Calculated properties

Within DFT (LDA), neutral Si_Ge (3-fold site) in trigonal SnSi5C4Ge2 in No. 156 (48 atoms per supercell) is found to have a DOS within ~0.4 eV of EF of 0.146 states/eV per atom.